DFT-r2SCAN run on TiRu2Al5 (Cm) finished: ⟨d⟩ from the Ru site to its 11 NNs = 2.667 Å